Computed values

* LiCaAs, (001) slab, ~8 Å thick, outermost Ca replaced by Sr: HSE ionisation energy 2.26 eV